First-principles data

HgCdSSe (space group Pmm2); DFT-PBEsol (remark: without LO-TO splitting); maximum zone-center phonon frequency (no LO-TO splitting) 253 cm-1
Sr2CaBN3 (space group P4/mmm); DFT-PBEsol; Voigt–Reuss–Hill shear modulus 26.23 GPa; Young's modulus E in the Hill approximation 70.58 GPa; elastic stiffness constant C11 150.9 GPa; elastic stiffness constant C12 40.03 GPa; elastic stiffness constant C13 50.53 GPa
AuNCO (space group Cmcm); PBEsol+D3(BJ) (remark: without LO-TO splitting); maximum zone-center phonon frequency (no LO-TO splitting) 2152 cm-1
ordered Ti2Ga0.5In0.5 (space group P-6m2); DFT-PBEsol; elastic stiffness constant C33 233.3 GPa; elastic stiffness constant C44 59.16 GPa; Poisson's ratio from the Hill-averaged bulk and shear moduli 0.289; polycrystalline longitudinal sound velocity 5.711 km/s; transverse sound velocity v_t of the polycrystalline aggregate 3.112 km/s; elastic-constant Debye temperature T_D 403.8 K